{"formula": "Ca₂V₂O₇", "sg": "C2/m, no. 12", "xc": "r2SCAN meta-GGA", "mean phonon frequency (Ca) [cm-1]": 212, "mean phonon frequency (V) [cm-1]": 418, "mean phonon frequency (O) [cm-1]": 423}
{"formula": "K₂PbO₃", "sg": "Pnma, no. 62", "xc": "r2SCAN meta-GGA", "mean phonon frequency (K) [cm-1]": 130, "mean phonon frequency (Pb) [cm-1]": 125, "mean phonon frequency (O) [cm-1]": 336}
{"formula": "HoNiSb", "sg": "F4̄3m, no. 216", "xc": "r2SCAN meta-GGA", "mean phonon frequency (Ho) [cm-1]": 119, "mean phonon frequency (Ni) [cm-1]": 162, "mean phonon frequency (Sb) [cm-1]": 140}
{"formula": "Cr2ZrS4", "sg": "C2/m", "xc": "r2SCAN meta-GGA", "mean phonon frequency (Cr) [cm-1]": 204, "mean phonon frequency (Zr) [cm-1]": 152, "mean phonon frequency (S) [cm-1]": 248}
{"formula": "β-BaV₂(P₂O₇)₂", "xc": "r2SCAN+U", "mean phonon frequency (Ba) [cm-1]": 83, "mean phonon frequency (V) [cm-1]": 306, "mean phonon frequency (P) [cm-1]": 643, "mean phonon frequency (O) [cm-1]": 522}
{"formula": "TlErP₂Se₆", "sg": "P2₁, no. 4", "xc": "r2SCAN+rVV10", "mean phonon frequency (Tl) [cm-1]": 44, "mean phonon frequency (Er) [cm-1]": 93, "mean phonon frequency (P) [cm-1]": 379, "mean phonon frequency (Se) [cm-1]": 137}
{"formula": "CuGaSeS", "sg": "Cc, no. 9", "xc": "r2SCAN meta-GGA", "mean phonon frequency (Cu) [cm-1]": 119, "mean phonon frequency (Ga) [cm-1]": 177, "mean phonon frequency (Se) [cm-1]": 167, "mean phonon frequency (S) [cm-1]": 280}
{"formula": "LiTiO(AsO₄)", "sg": "Pnma, no. 62", "xc": "r2SCAN meta-GGA", "mean phonon frequency (Li) [cm-1]": 301, "mean phonon frequency (Ti) [cm-1]": 337, "mean phonon frequency (As) [cm-1]": 338, "mean phonon frequency (O) [cm-1]": 460}
{"formula": "AgGaTe2", "sg": "R3m", "xc": "r2SCAN+rVV10", "mean phonon frequency (Ag) [cm-1]": 89, "mean phonon frequency (Ga) [cm-1]": 138, "mean phonon frequency (Te) [cm-1]": 106}
{"formula": "Ba3SeS2", "sg": "Immm", "xc": "r2SCAN+rVV10", "mean phonon frequency (Ba) [cm-1]": 88, "mean phonon frequency (Se) [cm-1]": 115, "mean phonon frequency (S) [cm-1]": 172}
{"formula": "Gd2Zn(SO4)2(TeO3)2", "sg": "P-1", "xc": "r2SCAN meta-GGA", "mean phonon frequency (Gd) [cm-1]": 130, "mean phonon frequency (Zn) [cm-1]": 176, "mean phonon frequency (Te) [cm-1]": 186, "mean phonon frequency (S) [cm-1]": 684, "mean phonon frequency (O) [cm-1]": 472}
{"formula": "CoMoTeO₆", "sg": "P2₁2₁2, no. 18", "xc": "r2SCAN+U+rVV10", "mean phonon frequency (Co) [cm-1]": 185, "mean phonon frequency (Mo) [cm-1]": 283, "mean phonon frequency (Te) [cm-1]": 184, "mean phonon frequency (O) [cm-1]": 434}